Computed values

Compound, Symmetry, Case, Method, Electronic DOS in a window of about ±0.2 eV centered on the Fermi energy [states/eV per atom], Mean Fermi speed [10⁵ m/s], Mean in-plane stress σ_∥ (positive = tensile) [GPa]
hcp Ag, P63/mmc, +2.4% biaxial strain in the (10-10) plane, LDA, 0.284, 13.27, 3.478